Computed values

When the etch step (*Si)2SiCl2 + HCl(g) → (*Si)SiCl3 + *SiH (HCl breaking the Si-Si back bond; once the site has reacted with 1 HCl) on Si(100)-(2×1), with one Cl on each dimer atom (1.18 nm² cell) is calculated with r2SCAN+rVV10 (remark: this method missed its lab check on barriers; includes the strain of a crowded layer), the forward activation barrier starting from the adsorbed reactant is 1.71 eV, the ETS relative to the separated reactants is 1.51 eV, the transition-state energy relative to the final state, ETS − EFS is 2.14 eV and the overall activation energy, taken as the largest climb from any state to a later one is 1.71 eV.
When an H atom (of a hydroxyl; nearest O at 0.992 and 1.68 Å; its O has Ga at 1.85 Å (which has 4 O), In at 2.18 Å (5 O)) at interstitial H (charge -1; as a hydroxyl; nearest metals Ga at 2.5 Å, In at 2.6 Å, Zn at 2.8 Å, In at 3.0 Å and In at 3.1 Å) in amorphous InGaZnO4 of low density (5.24 g/cm³) is calculated with LAK on r2SCAN geometries (remark: such values missed their lab check, which had only other elements; a learned potential made the glass; metals trap two of the electrons, and in HSE06 such forms are almost never as stable as charge +1), the C_Q(²H) is 0.209 MHz and the EFG asymmetry parameter η is 0.11.
We ran optB88-vdW//r2SCAN+rVV10 on the reaction [CH3O]* + Ru(dmbd)(CO)3 → [CH3O]Ru(dmbd)(CO)2* + CO (Ru(dmbd)(CO)3 = tricarbonyl(2,3-dimethylbutadiene)ruthenium) at a full inhibitor layer of trimethoxy(propyl)silane (bound by Si(nPr)(OMe)3 → SiC5H13O2* + CH3O*; 1.7 per nm²) on clean TiN(100) surface (1.78 nm² cell) (remark: not checked against measurements; its electronic state is in doubt) and found that its ETS − EIS, with the adsorbed state as initial state (IS) is 2.44 eV.
When SF4/fluorinated m-HfO2(-111) (18.3 F nm⁻²) (coverage 0.76 per nm², reacted: split into SF3 (unbound) and F (on Hf), 1 S-F bond opened) is calculated with RPBE-D3//r2SCAN+rVV10 (remark: not checked against measurements; the surface is metastable, as it has a lower form; other products may be lower), the adsorption energy of the reacted state relative to the gas-phase molecule (negative if exothermic) is -0.38 eV.
We ran rev-vdW-DF2 on O-doped Rh(111) (one substitutional dopant, site 4.3 Å below the surface) (O relaxes off the site) and found that its O height above the topmost atoms of the clean surface is -4.65 Å, its O displacement from the ideal lattice site is 1.03 Å, its O–Rh nearest-neighbour distance is 2.00 Å, its partial charge on O from Bader analysis is -0.75 e and its largest atomic displacement in the host lattice is 0.07 Å.
We ran r2SCAN+rVV10 on Hf0.5Zr0.5O2 with the monoclinic P21/c structure, Gd acceptors on 6.25% of the cation sublattice, O-site vacancies (1.56%) providing charge compensation (clamped to the polar phase's (001) plane at +1% biaxial strain, in its own lowest orientation, one quasi-random Hf15Zr15Gd2O63 cell) and found that its average Born effective charge of Gd is 3.95 e, its average Born effective charge of Hf is 5.13 e, its average Born effective charge of Zr is 5.22 e and its average Born effective charge of O is -2.59 e.
When a slab model of the orthorhombic Pca21 ZrO2 (100) surface (free-standing, 6 cation layers) (polar axis c, bare) is calculated with r2SCAN+rVV10 (remark: not checked against measurements), the out-of-plane distance between metal-ion layers 1 and 2, numbered from each free surface and averaged over the two is 2.670 Å, the out-of-plane distance between metal-ion layers 2 and 3, numbered from each free surface and averaged over the two is 2.660 Å and the out-of-plane distance between metal-ion layers 3 and 4, numbered from each free surface and averaged over the two is 2.653 Å.
We ran LAK on r2SCAN geometries on an O atom (bonded to 3 Zn; 2.53 Å from the defect) at interstitial H (charge -1; as H on metal; nearest metals Zn at 1.6 Å, Zn at 1.7 Å, Zn at 3.2 Å, Zn at 3.2 Å and Zn at 3.2 Å) in amorphous gallium zinc oxide with an atomic Ga:Zn ratio of 1:5 (remark: such values missed their lab check; a learned potential made the glass; usually not the lowest form at this charge) and found that its C_Q(¹⁷O) is 3.94 MHz.
We ran ωB97X-D3(BJ) on gaseous ZnEt2(NH3)⁺ (doublet, cation of: amminediethylzinc) and found that its center-to-ligand d_min(Zn–C) is 1.963 Å, its longest Zn–C distance from the central atom to a ligand is 2.263 Å, its Zn-N internuclear distance is 2.058 Å, its C–Zn–C interatomic angle is 109 degrees, its smallest angle subtended at zinc by its carbon and nitrogen neighbours is 103 degrees and its ∠(C–Zn–N)_max is 147 degrees.
We ran transition-state theory on ωB97M-V//r2SCAN+rVV10 on the reaction OH* + FC6H4NH2 → C6H5FN* + H2O on methylated a-SiO2 representing SiOCH, with surface densities of 2.8 nm⁻² for Si-CH3 and 1.4 nm⁻² for OH (1.45 nm² cell, gas at 10 Pa) (remark: r2SCAN+rVV10 missed its lab check on sticking probabilities; one patch of a glass that a learned potential made; the slab may have a lower form; with estimated vibrations) and found that its log10 of the net rate per site in s⁻¹ at 150 °C, ignoring competing reactions is -12.0, its log10 of the net rate per site in s⁻¹ at 250 °C, ignoring competing reactions is -10.1, its log10 of the net rate per site in s⁻¹ at 350 °C, ignoring competing reactions is -8.7 and its log10 of the net rate per site in s⁻¹ at 450 °C, ignoring competing reactions is -7.7.
When Cr(CO)6 on the bare (010) surface of orthorhombic NiSi (Pnma, b the shortest lattice parameter) (coverage 0.89 per nm², intact) is calculated with rev-vdW-DF2 (remark: the thin slab distorts; the surface is metastable, as it has a lower form; at best metastable, as a reacted form is lower in r2SCAN+rVV10), the shortest O-Si bond length between adsorbate and surface is 1.69 Å.
We ran optB88-vdW//rev-vdW-DF2 on the reaction Ru(Me-amd)2(CO)2* → Ru(CH3NC(CH3)NCH2)(Me-amd)(CO)2* + H* on Ru(0001) (Me-amd: N,N'-dimethylacetamidinate) (remark: the same calculation in rev-vdW-DF2 missed its lab check) and found that its intrinsic activation energy of the surface step, from the adsorbed reactant is 0.74 eV and its Ea,app (from the gas-phase reactant) is -2.76 eV.
When W(110) bearing a Cp adlayer (1.14 nm² cell) is calculated with optB88-vdW//rev-vdW-DF2 (remark: not checked against measurements; lies above a mixture of thinner and denser layers in rev-vdW-DF2), the adlayer formation energy per adsorbate at 2.6/nm², with gaseous CH4 and H2 as reference states is 3.75 eV.
We ran r2SCAN on Mn on Si's site in 4H-SiC (P63mc) (4H polytype, quasi-cubic (k) Si site, charge -2, 5 unpaired electrons) and found that its Mn–C distance to the 4 nearest C neighbors is 2.06 Å and its Mn–C bond-stretching force constant (4 nearest C neighbours) is 7.9 eV/Å².
We ran LAK on interstitial-type O defect in an electrode/dielectric/electrode stack of Ru(0001) and amorphous Al2O3 (3.5 Å inside the electrode from interface 1, 10.5×10¹³ per cm²) (remark: one site in one model; not checked against measurements) and found that its E_f(EF,electrode) relative to molecular O2 is 1.02 eV.
We ran ωB97M-V//ωB97X-D3(BJ) on the breakup of the free negative ion Mn(OH)⁻ into separated Mn and OH⁻ fragments (remark: not checked against measurements) and found that its reaction energy for dissociation at 0 K is 2.50 eV.
When one nitrogen atom introduced into the amorphous WSi2 structure (mean over cells) is calculated with r2SCAN on a learned potential's geometries (remark: a learned potential made the glass), the mean hop length along the easiest endless path is 1.1 Å.
We ran r2SCAN+rVV10 on tetragonal (P4mm) PbTiO3(001) sandwiched between short-circuited Pt(001) electrodes (25 cation planes thick, ending in TiO2, fcc Pt strained to fit the film, abrupt single-domain model, planes counted from the interface that the polarization points away from) (remark: not checked against measurements) and found that its out-of-plane polar off-centering of cations relative to anions in cation plane 13 is 0.33 Å, its out-of-plane polar off-centering of cations relative to anions in cation plane 14 is 0.45 Å, its out-of-plane polar off-centering of cations relative to anions in cation plane 15 is 0.33 Å, its out-of-plane polar off-centering of cations relative to anions in cation plane 16 is 0.45 Å, its out-of-plane polar off-centering of cations relative to anions in cation plane 17 is 0.33 Å and its out-of-plane polar off-centering of cations relative to anions in cation plane 18 is 0.45 Å.
When a parallel bilayer of MoS2 in AbA BcB stacking (under a vertical pressure of 4 GPa, sites lettered from the bottom, anions in capitals) is calculated with HSE06-D3(BJ) on r2SCAN+rVV10 geometries (remark: not checked against measurements), the potential step ΔV (upper minus lower vacuum) is -99.7 mV.
When Ru(CO)2⁺ formation via neutral loss of C2H4 from Ru(C2H4)(CO)2⁺ in the gas phase is calculated with ωB97M-V//ωB97X-D3(BJ) (remark: not checked against measurements; unsure, as CCSD(T) disagrees), the reaction energy for dissociation at 0 K is 1.75 eV.
We ran RPBE on r2SCAN geometries on a Ru-for-N substitution in divanadium nitride (P-31m, no. 162) (the lowest of the inequivalent sites, rich limits set by the pure elements or spontaneous vacancies, ignoring other compounds) (remark: not checked against measurements) and found that its defect formation energy of dissolved Ru, V-rich chemical potentials, bulk Ru reference is 3.27 eV and its defect formation energy of dissolved Ru, N-rich chemical potentials, bulk Ru reference is 5.82 eV.
We ran HISS on O_i in amorphous Ga2O3 (at a site where it rests at charge 0 as a peroxide ion, with O bonded to Ga at 1.93 Å, Ga at 2.05 Å, and O bonded to Ga at 1.85 Å, Ga at 2.02 Å) (remark: a learned potential made the glass; not checked against measurements, and a related check on crystals missed; one site in one model) and found that its Ec − ε(0/2−) is 2.22 eV and its ε(0/2−) − Ev is 2.51 eV.
We ran r2SCAN + a Boltzmann size-effect model on FeB-type hafnium monosilicide ((111) top surface, current along [01-1], single crystal with fully diffuse surfaces) (remark: not checked against measurements; its bulk resistivity comes from a calculation that missed its lab check) and found that its electrical resistivity as a 5 nm thin film at 295 K is 48.3 micro-ohm cm, its electrical resistivity as a 10 nm thin film at 295 K is 34.0 micro-ohm cm and its electrical resistivity as a 20 nm thin film at 295 K is 25.9 micro-ohm cm.
When [FeF6]3− in water (octahedral, sextet) is calculated with ωB97M-V/SMD//B3LYP-D4 with no outer waters, the Wiberg bond order of the Fe–F bond is 0.28.